{"compound": "gas-phase reaction GaCl2(NCO) → GaCl2 + NCO", "method": "ωB97M(2)//PBE0-D3(BJ)", "remark": "not checked against measurements", "DH_298 (bond dissociation enthalpy) [kJ mol⁻¹]": 407.7}